## Lu2S3 (R-3m)
PBEsol+D3 results
computed lowest direct band-gap energy E_dir: 2.451 eV